First-principles data

We ran transition-state theory on ωB97M-V//r2SCAN+rVV10 on the reaction Ru(C6H6)(chd·H)* + H2 → RuH(C6H6)(chd·H)* + H* (with that H on an atom that held the fragment, and then RuC12H16 leaves to the gas) on amorphous SiO2 with 4.1 OH per nm², carrying the product of O-H* + Ru(C6H6)(chd) → O-Ru(C6H6)(chd·H)* (1.45 nm² cell, gas at 10 Pa) (remark: not checked against measurements; a lower path may exist; an upper limit; one patch of a glass that a learned potential made; the precursor's own reaction is doubtful; the reference surface relaxed to a lower form; the slab has a lower form; with estimated vibrations) and found that its log₁₀ of the net reaction rate per surface site (s⁻¹) at 150 °C, side reactions ignored is -6.2, its log₁₀ of the net reaction rate per surface site (s⁻¹) at 250 °C, side reactions ignored is -3.6, its log₁₀ of the net reaction rate per surface site (s⁻¹) at 350 °C, side reactions ignored is -2.2 and its log₁₀ of the net reaction rate per surface site (s⁻¹) at 450 °C, side reactions ignored is -1.3.
When the reaction Hf(NO3)4 → Hf(NO3)4* (between the inhibitors) at a full inhibitor layer of (dimethylamino)trimethylsilane (bound by SiMe3(NMe2) → SiC5H14N* + ½ H2; 1.9 per nm²) on bare (0001) face of ruthenium (1.57 nm² cell, gas at 10 Pa) is calculated with transition-state theory on r2SCAN+rVV10 (remark: not checked against measurements; from a constrained structure, not a true saddle; other bonds change too; the adsorbed precursor is ionized, so this holds only at about one per cell; the inhibitors move aside, over an unknown barrier; the top may be a constrained point on the way into the layer; with estimated vibrations), the log₁₀ of the net reaction rate per surface site (s⁻¹) at 150 °C, side reactions ignored is 4.1, the log₁₀ of the net reaction rate per surface site (s⁻¹) at 250 °C, side reactions ignored is 4.0 and the log₁₀ of the net reaction rate per surface site (s⁻¹) at 350 °C, side reactions ignored is 4.0.
When the reaction Ru(chd)(CO)2* + H2 → Ru(chd)(CO)(H2)* + CO (with the co-reactant's H-H bond parted) on amorphous Si3N4 with 4.3 NH2 and 4.3 NH per nm², carrying the product of Ru(chd)(CO)3 → Ru(chd)(CO)2* + CO (1.16 nm² cell, gas at 10 Pa) is calculated with transition-state theory on optB88-vdW//r2SCAN+rVV10 (remark: not checked against measurements; a lower path may exist; its edge-sharing tetrahedra may be unusually reactive; one patch of a glass that a learned potential made; the slab has a lower form; with estimated vibrations), the log₁₀ of the net reaction rate per surface site (s⁻¹) at 150 °C, side reactions ignored is -14.9, the log₁₀ of the net reaction rate per surface site (s⁻¹) at 250 °C, side reactions ignored is -11.3, the log₁₀ of the net reaction rate per surface site (s⁻¹) at 350 °C, side reactions ignored is -8.9 and the log₁₀ of the net reaction rate per surface site (s⁻¹) at 450 °C, side reactions ignored is -7.1.
When the reaction MoCl5 → MoCl4* + Cl* at a full inhibitor layer of ethanol (bound by EtOH → C2H5O* + ½ H2; 6.7 per nm²) on clean TiN(100) surface (1.78 nm² cell, gas at 10 Pa) is calculated with transition-state theory on r2SCAN+rVV10 (remark: not checked against measurements; a product has no bond to the surface, and might desorb; an unconfirmed saddle; each molecule is taken to wait as the bound ion; the adsorbed precursor is ionized, so this holds only at about one per cell; the product can fall back, so it assumes a further step that takes 1 s; with estimated vibrations), the log₁₀ of the net reaction rate per surface site (s⁻¹) at 250 °C, side reactions ignored is -0.6, the log₁₀ of the net reaction rate per surface site (s⁻¹) at 400 °C, side reactions ignored is -2.9 and the log₁₀ of the net reaction rate per surface site (s⁻¹) at 550 °C, side reactions ignored is -5.0.
We ran transition-state theory on rev-vdW-DF2//r2SCAN+rVV10 on the reaction 2 CH3SO3* → C2H6SO3* + SO3* at a full inhibitor layer of methanesulfonic acid (bound by MeSO3H → CH3SO3* + ½ H2; 5.4 per nm²) on bare Cu(111) (1.48 nm² cell) (remark: r2SCAN+rVV10 missed its lab check on layers' densities and losses; faster ways of decomposing weren't searched; other bonds change too; the product can fall back, so it assumes a further step that takes 1 s; the products may lie far above their lowest places; with estimated vibrations) and found that its log₁₀ of the net reaction rate per surface site (s⁻¹) at 150 °C, side reactions ignored is -10.7, its log₁₀ of the net reaction rate per surface site (s⁻¹) at 250 °C, side reactions ignored is -8.6, its log₁₀ of the net reaction rate per surface site (s⁻¹) at 350 °C, side reactions ignored is -7.2 and its log₁₀ of the net reaction rate per surface site (s⁻¹) at 450 °C, side reactions ignored is -6.2.
When the reaction Hf(OtBu)4 → Hf(OtBu)3* + OtBu* (Hf(OtBu)4 = tetrakis(tert-butoxo)hafnium) at a full inhibitor layer of pyridine (bound by pyridine → C5H4N* + ½ H2; 4.7 per nm²), less one molecule per cell, on bare W(110) (1.48 nm² cell, gas at 10 Pa) is calculated with transition-state theory on optB88-vdW//r2SCAN+rVV10 (remark: not checked against measurements; from a constrained structure, not a true saddle; the final products' energy is unknown; the inhibitors move aside, over an unknown barrier; with estimated vibrations), the log₁₀ of the net reaction rate per surface site (s⁻¹) at 150 °C, side reactions ignored is -36.1, the log₁₀ of the net reaction rate per surface site (s⁻¹) at 250 °C, side reactions ignored is -30.6 and the log₁₀ of the net reaction rate per surface site (s⁻¹) at 350 °C, side reactions ignored is -26.9.
We ran transition-state theory on rev-vdW-DF2//r2SCAN+rVV10 on the reaction [C2H3O2]* + MoOCl4 → Cl* + [C2H3O2]MoOCl3* at a full inhibitor layer of acetic acid (bound by AcOH + OH* → C2H3O2* + H2O; 5.4 per nm²) on a-Al$_2$O$_3$ with a surface OH coverage of 7.2 per nm² (1.11 nm² cell, gas at 10 Pa) (remark: not checked against measurements; an unconfirmed saddle; one patch of a glass that a learned potential made; other bonds change too; the product can fall back, so it assumes a further step that takes 1 s; the reference layer relaxed to a lower form; the slab has a lower form; with estimated vibrations) and found that its log₁₀ of the net reaction rate per surface site (s⁻¹) at 250 °C, side reactions ignored is -19.8, its log₁₀ of the net reaction rate per surface site (s⁻¹) at 400 °C, side reactions ignored is -18.4 and its log₁₀ of the net reaction rate per surface site (s⁻¹) at 550 °C, side reactions ignored is -17.5.
We ran transition-state theory on HSE06-D3(BJ)//r2SCAN+rVV10 on the reaction [C4H9S]* + Hf(NMe2)4 → NMe2* + [C4H9S]Hf(NMe2)3 (Hf(NMe2)4 = tetrakis(dimethylamido)hafnium) at a full inhibitor layer of butanethiol (bound by BuSH + OH* → C4H9S* + H2O; 3.0 per nm²) on hydroxylated monoclinic ZrO$_2$ (-111) surface with a bridging OH density of 4.5 nm⁻² (1.33 nm² cell, gas at 10 Pa) (remark: not checked against measurements; in the adsorbed product the ligand only bridges to the surface; no saddle was found; the products lie above the transition state; with estimated vibrations) and found that its log₁₀ of the net reaction rate per surface site (s⁻¹) at 150 °C, side reactions ignored is -6.1, its log₁₀ of the net reaction rate per surface site (s⁻¹) at 250 °C, side reactions ignored is -4.3 and its log₁₀ of the net reaction rate per surface site (s⁻¹) at 350 °C, side reactions ignored is -3.3.
We ran transition-state theory on HSE06-D3(BJ)//r2SCAN+rVV10 on the reaction O-H* + Hf(NMe2)4 → O-Hf(NMe2)3* + HNMe2 (Hf(NMe2)4 = tetrakis(dimethylamido)hafnium) at a full inhibitor layer of benzenethiol (bound by PhSH + OH* → C6H5S* + H2O; 4.2 per nm²), less one molecule per cell, on amorphous HfO2 with 6.7 OH per nm² (1.19 nm² cell, gas at 10 Pa) (remark: not checked against measurements; a surface atom is drawn up, over an unknown barrier; from a constrained structure, not a true saddle; one patch of a glass that a learned potential made; the separated products may be too high; with estimated vibrations) and found that its log₁₀ of the net reaction rate per surface site (s⁻¹) at 150 °C, side reactions ignored is -13.1, its log₁₀ of the net reaction rate per surface site (s⁻¹) at 250 °C, side reactions ignored is -11.6 and its log₁₀ of the net reaction rate per surface site (s⁻¹) at 350 °C, side reactions ignored is -10.6.
We ran transition-state theory on rev-vdW-DF2//r2SCAN+rVV10 on the reaction Mo(NMe2)4 → Mo(NMe2)3* + NMe2* (Mo(NMe2)4 = tetrakis(dimethylamido)molybdenum) at a full inhibitor layer of aniline (bound by aniline → C6H6N* + ½ H2; 2.6 per nm²) on bare (110) face of molybdenum (1.54 nm² cell, gas at 10 Pa) (remark: not checked against measurements; a structure isn't fully relaxed; from a constrained structure, not a true saddle; the final products' energy is unknown; with estimated vibrations) and found that its log₁₀ of the net reaction rate per surface site (s⁻¹) at 150 °C, side reactions ignored is -48.2, its log₁₀ of the net reaction rate per surface site (s⁻¹) at 250 °C, side reactions ignored is -40.1 and its log₁₀ of the net reaction rate per surface site (s⁻¹) at 350 °C, side reactions ignored is -34.5.